r2SCAN run on La2AgCd3 [P-6m2], at 1.5 GPa finished: density ρ = 7.944 g/cc, average distance from each atom to its closest neighbor = 3.019 angstrom, avg. 1NN shell distance (Cd site) = 3.193 angstrom
LDA run on CsPbI₃ (cesium lead iodide) [I4/mcm] finished: computed smallest valence-to-conduction band gap at the same k-point = 1.434 eV
rVV10 run on Sn₂ZrF₈ [C2/m], (001)-plane biaxial strain: -1.2% finished: atomic volume = 17.0 Å^3/atom
SevenNet-l3i5 (machine-learned potential) run on AlIn₃AsBi₃ [Pmm2] finished: E_form = -0.03 eV/atom
PBEsol run on W3MoC2Si2 [P3m1] finished: density of states within about 0.2 eV of the Fermi energy = 0.533 states/eV per atom, Hill-averaged shear modulus GH = 95.55 GPa, polycrystalline Young's modulus (Hill) = 255.0 GPa, c11 = 345.2 GPa, c12 = 168.5 GPa, c13 = 233.4 GPa
r2SCAN+D3(BJ)-ATM run on C2ClNO [P-1], at 6 GPa finished: atomic volume = 13.0 Å^3/atom
r2SCAN+D3(BJ) run on GaAsSiTe [P3m1] finished: E_form = -0.17 eV/atom
LDA run on HfRuRhGa [F4̄3m] finished: K0 = 233 GPa
PBEsol run on Mg2SnSiP4 [I-4] finished: lowest q = 0 optical phonon frequency ν_opt (minus sign if imaginary) = 96.27 cm-1, ⟨ε∞⟩ = 9.204, direction-averaged n(0) = 3.034
HISS run on NbPd₂Al [P4/mmm], under an applied pressure of 8 GPa finished: atomic volume = 14.4 Å^3/atom
HSE06 run on Cs₂ZnH₄ [I4/mmm] finished: computed bandgap energy = 2.51 eV
r2SCAN+D3(BJ) run on ReMoS₃Te [P3m1], under an applied pressure of 3 GPa (remark: without LO-TO splitting) finished: highest Γ-point phonon frequency = 467 cm-1
BEEF-vdW run on La₂TaNb₃Ru₆ [I4mm] finished: computed bandgap energy = 0.00 eV
r2SCAN+SOC run on Lu₂ZrN₃ [P3̄m1] finished: atomic volume = 12.7 Å^3/atom
TPSS run on Ba2SrCaS4 [P2/m], +0.75% uniaxial strain along [100] finished: computed smallest valence-to-conduction band gap at the same k-point = 2.303 eV
r2SCAN run on Ti₂HfNi [P4/mmm] finished: basal-plane resistivity scaling figure of merit (ρ0λ) = 11.62 10⁻¹⁶ Ω m², ρ0λ along c = 13.34 10⁻¹⁶ Ω m²
r2SCAN run on LuCoIrGe₂ [I4̄m2] finished: E_form = -0.62 eV/atom
HSE06 run on Mg₃Nb₂O₈ [C2/m] finished: computed smallest valence-to-conduction band gap at the same k-point = 6.212 eV
BLYP run on YCo2NiB [P4/mmm], on the lattice of YRh2NiB finished: magnetic moment = 0.00 Bohr magnetons per atom
PBEsol run on YGaCu₂Te₄ [P2/m] finished: K0 = 43 GPa
MACE-MPA-0 (machine-learned potential) run on Al5NP3As [R3m] finished: Hill-averaged shear modulus GH = 32.65 GPa, polycrystalline Young's modulus (Hill) = 88.05 GPa, c11 = 131.5 GPa, c12 = 79.92 GPa, c13 = 65.51 GPa, c33 = 193.6 GPa
r2SCAN run on PbSnO₃ (lead metastannate) [R3m] finished: density ρ = 8.986 g/cc, average distance from each atom to its closest neighbor = 2.113 angstrom, lattice parameter a = 5.789 angstrom, mean bond length between the Sn site and its 6 nearest neighbours = 2.062 angstrom [lab value: PbSnO3 (phase not stated): density = 8.1 g/cm³]
PBEsol+DMFT run on Co₂GeS₄ [I4̄2m] (remark: doubtful: the run may have ended in a false, metastable or unconverged electronic or spin state) finished: largest persistent d-electron local moment in the paramagnet = 1.257 μ_B, largest instantaneous d-shell magnetic moment = 1.862 μ_B, quasiparticle mass renormalisation = 3.177
HSE06 run on Zn₂SnSiSb₃P [P1] finished: maximum phonon frequency at Γ (simulation cell) = 422.3 cm-1, excess enthalpy over a mechanical mixture of I4̄ Zn₂SnSiP₄ and I4̄ Zn₂SnSiSb₄ = 26.96 meV atom⁻¹
PET-OMat-S (machine-learned potential) run on ordered Sr₀.₂₅Ca₀.₇₅S [P4/mmm], +1.5% axial strain along [110] at fixed cross-section (remark: without LO-TO splitting) finished: highest Γ-point phonon frequency = 280 cm-1
HSE06 run on Cd₂SnGeP₄ [I4̄] (remark: doubtful: it includes the strain energy of another functional's geometry) finished: E_form = -0.16 eV/atom
PET-OMAD-S (machine-learned potential) run on KMgVO4 [Cmcm] (remark: without LO-TO splitting) finished: highest Γ-point phonon frequency = 913 cm-1
PBEsol run on Li₃Sc₃Ag₃AlGa₂ [Imm2] finished: atomic volume = 16.2 Å^3/atom
SG4 run on In₅Ge [P2/m] finished: atomic volume = 24.2 Å^3/atom
PBEsol run on HfCuGa₂ [P4/mmm] finished: K0 = 130 GPa
AM05 run on Ta₂NbSi [Ama2] (remark: doubtful: the cell and its end members may not have kept one structure) finished: excess enthalpy over a mechanical mixture of Pm3̄n Nb₃Si and Pm3̄n Ta₃Si = 0.780 meV atom⁻¹
PET-MAD-S 1.6 (machine-learned potential) run on KNa₂LaI₆ [R3] finished: E_form = -1.78 eV/atom